| Compound | Symmetry | Theory | Result |
|---|---|---|---|
| Ga₃NbV₂ | Cmmm, #65 | r2SCAN meta-GGA | electrons per atom (filled shells, Nb 4d) 4.5; band centre from the Fermi level (filled shells, Nb 4d) -2.74 eV; electrons per atom (filled shells, V 3d) 3.9; band centre from the Fermi level (filled shells, V 3d) -2.00 eV; electrons per atom (filled shells, Ga 4s) 1.0; band centre from the Fermi level (filled shells, Ga 4s) -7.65 eV |
| (NH₄)₂VOF₄·H₂O | P2₁/c, #14 | r2SCAN+U+rVV10 | electrons per atom (filled shells, O 2p) 4.8; band centre from the valence band top (filled shells, O 2p) -3.97 eV; electrons per atom (filled shells, F 2p) 5.6; band centre from the valence band top (filled shells, F 2p) -4.45 eV |
| Ba₃La₃NbO₁₈Ti₄ | R3m, #160 | r2SCAN meta-GGA | electrons per atom (filled shells, Ti 3d) 2.0; band centre from the valence band top (filled shells, Ti 3d) -2.97 eV; electrons per atom (filled shells, Nb 4d) 2.6; band centre from the valence band top (filled shells, Nb 4d) -3.45 eV; electrons per atom (filled shells, O 2p) 5.0; band centre from the valence band top (filled shells, O 2p) -1.99 eV |
| Au₄Ga₃Sb₃ | P3m1, #156 | r2SCAN meta-GGA | electrons per atom (filled shells, Au 5d) 9.6; band centre from the Fermi level (filled shells, Au 5d) -5.39 eV; electrons per atom (filled shells, Ga 4s) 1.4; band centre from the Fermi level (filled shells, Ga 4s) -6.05 eV; electrons per atom (filled shells, Ga 4p) 2.0; band centre from the Fermi level (filled shells, Ga 4p) -4.13 eV |